Computed values

## monoclinic zirconium(IV) oxide, complex of Ga replacing Zr and the O vacancy, charge 0, spin 1/2, on the O site with 3 Zr at a mean 2.09 Å, about C1 symmetry, nucleus: Zr with 7 O at 2.06 to 2.29 Å, 3.4 Å from the atom with the most spin
r²SCAN on HSE06 geometries results
remark: not checked against measurements; this charge is never the stable one
e²qQ/h (⁹¹Zr): -27.6 MHz

## ordered Hf0.5Zr0.5O2 (space group Pc, monoclinic), complex of F replacing O and La replacing Hf, polar orthorhombic phase, Hf and Zr in alternate (001) planes, charge +1, spin 1/2, on the O site with 1 Hf and 2 Zr at a mean 2.11 Å, about C1 symmetry, nucleus: Zr with 7 O at 2.02 to 2.29 Å, 4.02 Å from the atom with the most spin
DFT-HSE06 results
remark: a lower, rearranged state exists
e²qQ/h (⁹¹Zr): 24.2 MHz
η: 0.42
spin density integrated over the atom's Voronoi cell: 0.008 electrons
local s-channel spin population (PAW-sphere projection): 0.002 electrons
PAW-sphere p spin population of the atom: 0.003 electrons
d-orbital spin population in the atom's PAW sphere: 0.002 electrons